First-principles data

SnPtLu in P-62m by LAK => electronic density of states near the Fermi level (within about 0.4 eV) 0.294 states/eV per atom
A15 AlMo3 in Pm-3n by PET-OMat-S (machine-learned potential) => mean atomic volume 15.3 Å3/atom
GeTi2VO8 in Cmm2, neutral O vacancy (site 3 of 4), 24-atom cell by PBE (remark: doubtful: the moment doesn't fit the electron count, so bands are partly filled on this k-mesh) => total spin magnetic moment of the cell 3.718 μ_B, max. atomic spin moment ms 1.466 μ_B
CoCu in P-6m2 by LDA => net spin moment 0.68 μB/atom
Au2MnBa in P4/mmm by rVV10 (remark: doubtful: it includes the strain energy of another functional's geometry) => E_f -0.17 eV per atom
CuLi2Ge(110) in F-43m, 8.5-Å-thick slab by PBE => γ_surf 0.88 J/m2
Al4GaAs5(100) in Imm2, 6.0-Å-thick slab by LDA => electron affinity χ 5.25 eV
BiAg2O3 in Pc, Pd_Ag (site 1 of 4), 1 out of 8 by PBEsol => ⟨dNN⟩ (dopant site, 2-fold coordination) 1.994 Å, ΔV/V (per-atom volumes) -0.143 %
SnHf3O8 in P-43m by PBEsol+U => theoretical max. energy gap near EF 3.756 eV, theoretical occupied-unoccupied gap 3.756 eV
CdBaPF(100) in P4/nmm, 8.7-Å-thick slab by PBEsol => electron affinity χ 2.53 eV
HgTe in F-43m, (110) surface, 13.8 Å film by HSE06 => valence band maximum below the vacuum level 5.22 eV [expt.: HgTe (F-43m): ionisation energy 5.5 eV (photoelectric threshold)]
rock-salt TiN in Fm-3m, neutral N interstitial, 32-atom cell by PBE => electronic density of states near the Fermi level (within about 0.4 eV) 0.398 states/eV per atom